[r2SCAN with HSE06 band edges] KGaH₄ (potassium gallium hydride) (Pnma), point defect Liᵢ, in equilibrium with the host's decomposition products (remark: further charges may be stable): formation energy with Fermi level in mid gap = 0.20 eV
[r2SCAN with HSE06 band edges] Mo₂O₄(P₂O₇) (Pnma), point defect Liᵢ, in the growth limit that most favours this defect (remark: further charges may be stable): formation energy with Fermi level in mid gap = -0.12 eV
[r2SCAN with HSE06 band edges] La₃BO₃N₂ (Pnma), point defect V_{La}, 4c site at fractional coordinates (0.13, 0.25, 0.73), growth optimized for forming this defect: formation energy with Fermi level in mid gap = 6.03 eV
[r2SCAN with HSE06 band edges] γ-yttrium disilicate (P2₁/c), point defect N_{O}, 2a site (0, 0, 0), most favorable growth conditions for the defect: formation energy with Fermi level in mid gap = 1.61 eV
[r2SCAN with HSE06 band edges] TlAlGeS3 (P21/m), N on S's site, site 2e at 0.64 0.25 0.4, in the growth that favours it most: formation energy with Fermi level in mid gap = 1.22 eV
[r2SCAN with HSE06 band edges] LaTa₃O₉ (Pnma), point defect Pm_{La}, in the growth limit that most favours this defect (remark: further charges may be stable): formation energy with Fermi level in mid gap = 0.14 eV
[r2SCAN+rVV10 with HSE06 band edges] LaGaTe₂ (P2₁/m), point defect I_{Te}, Wyckoff position 2e (0.7, 0.25, 0.42), at the chemical potential limit most favorable to the defect: formation energy with Fermi level in mid gap = 0.48 eV
[r2SCAN with HSE06 band edges] RhSbSe (P213), O on Se's site, in the growth that favours it most: formation energy with Fermi level in mid gap = 1.24 eV